Computed values

wurtzite GaN [P63mc], interstitial H next to interstitial N, charge +1, spin 1/2, about C1 symmetry, nucleus: Ga with 4 N at 1.95 to 1.97 Å, 2.91 Å from the atom with the most spin; DD-PBE0 on HSE06 geometries (remark: the isotropic part lacks core polarization); isotropic ⁶⁹Ga hyperfine coupling a: -12.5 MHz; axial ⁶⁹Ga hyperfine coupling b (A∥ = a + 2b): 0.85 MHz
monoclinic gallia, oxygen-site phosphorus (P_O), charge +2, spin 1/2, on the O site with 3 Ga at a mean 1.91 Å, about C1 symmetry, nucleus: Ga with 3 O at 1.80 to 1.85 Å and 1 P at 2.24 Å, 2.24 Å from the atom with the most spin; DD-PBE0 on HSE06 geometries (remark: this charge is never the stable one; the isotropic part lacks core polarization); isotropic ⁶⁹Ga hyperfine coupling a: -39.2 MHz; axial ⁶⁹Ga hyperfine coupling b (A∥ = a + 2b): 3.03 MHz